Calculated properties

BrO$_2$U [#63] (ε_[100] = +2.4%, uniaxial) was studied in vdW-DF2, where its largest single-site spin moment (m$_{max}$) equals 1.078 Bohr magnetons, its strain energy equals 11.41 meV atom⁻¹ and its axial stress under uniaxial loading (tensile positive) equals 6.713 GPa.
Within DFT (PBEsol), Fe2Co9Pd [P3m1] is found to have a largest single-site spin moment (m$_{max}$) of 2.533 Bohr magnetons.
Ru2FeAl [Fm-3m] (spins tetrahedral) was studied in hybrid DFT (HSE06), where its largest single-site spin moment (m$_{max}$) equals 3.471 Bohr magnetons.
BaFeSbO6 [P312] was studied in PBEsol+SOC, where its largest single-site spin moment (m$_{max}$) equals 2.272 Bohr magnetons and its maximum magnitude of the site-projected orbital moment equals 0.002 Bohr magnetons.
Within N12, CoH$_4$K$_2$O$_{10}$S$_2$ [#2] is found to have a largest single-site spin moment (m$_{max}$) of 2.576 Bohr magnetons.
FeLiLu$_2$O$_6$ [#148] (ferromagnetic alignment) was studied in hybrid DFT (HSE06), where its largest single-site spin moment (m$_{max}$) equals 2.653 Bohr magnetons.
Within PBEsol+SOC, AlEu$_2$Zn$_7$ [#115] is found to have a largest single-site spin moment (m$_{max}$) of 6.437 Bohr magnetons and a maximum magnitude of the site-projected orbital moment of 0.470 Bohr magnetons.
Within DFT (r2SCAN), AlCrF$_6$ [#225] (in the MoAlF$_6$ lattice) is found to have a largest single-site spin moment (m$_{max}$) of 2.854 Bohr magnetons.